With r2SCAN, we obtain for ZnSn2F6 (P21/c) (at 300 K) a phonon frequency below which 50% of the heat is carried of 27 cm⁻¹ and a phonon frequency below which 90% of the heat is carried of 158 cm⁻¹.